First-principles data

[PBEsol] rhombohedral Ba₂TlNbO₆ (No. 148): mean electron mass = 0.37 m_e
[MACE-MPA-0 (machine-learned potential)] trigonal YSc₄AlN₆ (No. 156): elastic constant C44 = 133.4 GPa, Poisson's ratio (Hill average) = 0.206, longitudinal speed of sound in a polycrystal = 9.052 km/s, transverse speed of sound in a polycrystal = 5.507 km/s, elastic Debye temperature = 802.0 K
[mBJ] SiGe4 (R-3m), at 3 GPa: mean electron mass = 0.29 m_e
[LDA] Mn3Ga2Si (Cmmm): net moment = 1.10 μB/atom
[PET-OMat-S (machine-learned potential)] rhombohedral MnGe₃S₂Te₂ (No. 166): volume = 22.7 Å³/atom
[r2SCAN] rhombohedral Be₂HgZn₂Se₅ (No. 160), +0.75% uniaxial strain along [11-20]: mean electron mass = 0.15 m_e
[r2SCAN] tetragonal ScPd₅Sb (No. 123): energy of formation = -0.72 eV/atom
[PBEsol+U] cubic ZnCuAl₄O₈ (No. 216), at 2 GPa: net moment = 0.07 μB/atom
[MACE-MPA-0 (machine-learned potential)] hexagonal Y₂Co₆Al₃B (No. 187): volume = 13.9 Å³/atom
[DD-r²SCANH] monoclinic C₇H₅IO₂ (No. 4), at 3 GPa: theoretical smallest direct gap = 3.413 eV
[r2SCAN] hexagonal Ta₂Ir₃Co₃ (No. 187): energy of formation = -0.38 eV/atom
[GW (G0W0@HSE06)] rhombohedral Zn₃Y₂O₆ (No. 160): theoretical band gap = 3.55 eV